Computed values

isolated Co adatom on Ru(0001) whose top layer contains Zr at a fraction of 1/4 by transition-state theory on PBEsol with r²SCAN+rVV10's prefactor (remark: not checked against measurements; the added element's arrangement is assumed) -> site-to-site jump frequency per path along the easiest direction at 25 °C 5.8e-07 s⁻¹, site-to-site jump frequency per path along the easiest direction at 100 °C 0.0038 s⁻¹, site-to-site jump frequency per path along the easiest direction at 250 °C 85 s⁻¹, site-to-site jump frequency per path along the easiest direction at 400 °C 22000 s⁻¹
lone Ti ad-atom on Rh(100) by transition-state theory on RPBE with r²SCAN+rVV10's prefactor (remark: the same calculation in r2SCAN+rVV10 missed its lab check on barriers) -> site-to-site jump frequency per path along the easiest direction at 25 °C 11 s⁻¹, site-to-site jump frequency per path along the easiest direction at 100 °C 2100 s⁻¹, site-to-site jump frequency per path along the easiest direction at 250 °C 820000 s⁻¹, site-to-site jump frequency per path along the easiest direction at 400 °C 2.3e+07 s⁻¹